crystal; case; theory; remark; result
clean (110) face of TiO2 in the rutile structure; "Mo atom (in ClMoO2; bonded to 2 O and Cl, and to O of the surface) of reacted MoO2Cl2 (split into ClMoO2 (on O and Ti) and Cl (on Ti)), coverage 0.87 × 10¹⁴ cm⁻²"; PBEsol ΔSCF on r²SCAN+rVV10 geometries; "its lab check passed, but had no case like this; its calibration, in a metal, may not carry over; other products may be lower; less sure, as electrons probably drifted into a level that the hole pulls down; functionals disagree widely; less sure for a transition metal in a compound"; EB(Mo 3d5/2) (adsorbate-free surface E_vac = 0, calibrated to one experimental line) 237.86 eV
uncovered (110) face of molybdenum; "surface Mo atom (bonded to 10 Mo, and to W of the adsorbate; level with the adsorbate-free surface's top heavy atom) beside reacted W(NtBu)2(NMe2)2 (split into C10H24N3W (on Mo) and C2H6N (on Mo)), coverage 0.65 × 10¹⁴ cm⁻²"; RPBE ΔSCF on r²SCAN+rVV10 geometries; "its lab check passed, but had no case like this; other products may be lower"; "Mo 3d5/2 binding energy (referenced to the Fermi level, calibrated to one measured line) 227.59 eV; ΔBE(Mo 3d5/2) vs. the substrate peak -0.31 eV"